Simulation summary

w-GaN:La with La at 8.33% of cation sites, (0001) thin film, in-plane biaxial strain +3%, one Ga44La4N48 quasirandom supercell, homogeneous ferroelectric switching along the path through the planar h-BN-like configuration by LDA (remark: not checked against measurements) -> switching barrier E_b 384.9 meV per formula unit, energy of the switched state relative to the initial state, with the dopant sites unchanged 1.3 meV per formula unit, half of the polarisation reversal 2P_s along the c-axis 116.8 μC/cm2